GGA-PBEsol predicts that SnAgCd2 (No. 216) (remark: doubtful: the cell is unstable against strain in DFT) has an elastic constant C11 of 50.46 GPa, an elastic constant C12 of 73.03 GPa and an elastic constant C44 of 1.95 GPa. PET-MAD-S 1.6 (machine-learned potential) predicts that Nb2TiZrSi2 (No. 99) has an elastic constant C11 of 150.4 GPa, an elastic constant C12 of 181.2 GPa, an elastic constant C13 of 72.98 GPa, an elastic constant C33 of 309.2 GPa and an elastic constant C44 of 66.22 GPa. MACE-MPA-0 (machine-learned potential) gives RhKS2 (No. 166) (remark: doubtful: the cell is unstable against strain in DFT) an elastic constant C11 of 90.22 GPa, an elastic constant C12 of 24.36 GPa, an elastic constant C13 of 22.78 GPa, an elastic constant C33 of 127.5 GPa and an elastic constant C44 of -12.81 GPa. SevenNet-l3i5 (machine-learned potential) gives Zr4CoAg (P4/mmm) an elastic constant C11 of 141.0 GPa, an elastic constant C12 of 83.51 GPa, an elastic constant C13 of 93.76 GPa, an elastic constant C33 of 151.9 GPa and an elastic constant C44 of -26.87 GPa. PET-OMat-S (machine-learned potential) gives Ni2As (P4/nmm) (remark: doubtful: the cell is unstable against strain in DFT) an elastic constant C11 of 190.2 GPa, an elastic constant C12 of 129.1 GPa, an elastic constant C13 of 129.7 GPa, an elastic constant C33 of 266.5 GPa and an elastic constant C44 of -58.12 GPa. HSE gives Mg2Hf2Pd (I4/mmm) (remark: doubtful: the k-mesh, or the interpolation on it, may be too coarse) an elastic constant C11 of 75.76 GPa and an elastic constant C12 of 95.60 GPa. PET-OMat-S (machine-learned potential) predicts that In3Hf2La (No. 123) (remark: doubtful: the cell is unstable against strain in DFT) has an elastic constant C11 of 58.63 GPa, an elastic constant C12 of 99.98 GPa, an elastic constant C13 of 55.19 GPa, an elastic constant C33 of 92.35 GPa and an elastic constant C44 of 37.74 GPa. GGA-PBEsol gives MgLi4P2 (P42/mnm) (remark: doubtful: the cell is unstable against strain in DFT) an elastic constant C11 of -152.2 GPa, an elastic constant C12 of 256.9 GPa, an elastic constant C13 of 10.75 GPa, an elastic constant C33 of 79.23 GPa and an elastic constant C44 of 36.99 GPa. HSE gives CuPdAs (P4/nmm) (remark: doubtful: the cell is unstable against strain in DFT) an elastic constant C11 of 155.1 GPa, an elastic constant C12 of 138.2 GPa, an elastic constant C13 of 101.0 GPa, an elastic constant C33 of 217.7 GPa and an elastic constant C44 of -28.40 GPa. SevenNet-l3i5 (machine-learned potential) predicts that AuCuTe2 (No. 156) has an elastic constant C11 of 46.85 GPa, an elastic constant C12 of 52.75 GPa, an elastic constant C13 of 54.02 GPa, an elastic constant C33 of 74.02 GPa and an elastic constant C44 of 3.22 GPa. SevenNet-l3i5 (machine-learned potential) gives GeRu2O6 (No. 162) (remark: doubtful: the cell is unstable against strain in DFT) an elastic constant C11 of -2341 GPa, an elastic constant C12 of 2821 GPa, an elastic constant C13 of 198.6 GPa, an elastic constant C33 of 315.8 GPa and an elastic constant C44 of 26.37 GPa. GGA-PBEsol predicts that GaVO3 (No. 148) (remark: doubtful: the cell is unstable against strain in DFT) has an elastic constant C11 of -91.62 GPa, an elastic constant C12 of 615.2 GPa, an elastic constant C13 of 166.7 GPa, an elastic constant C33 of 333.0 GPa and an elastic constant C44 of -77.27 GPa.